Formula & Space group & measured & Functional & Formation energy [eV/atom] \\
\hline
MgScNb2N5 & P2/m & - & r2SCAN meta-GGA & -1.34 \\
SrCaFe2As3P & Pm & - & DFT (PBEsol) & -0.75 \\
orthorhombic CsClO4 & - & formation enthalpy = -443.1 kJ/mol (298 K) & r2SCAN meta-GGA & -0.75 \\
CoSn2O6 & P42/mnm & - & r2SCAN+U+rVV10 & -1.54 \\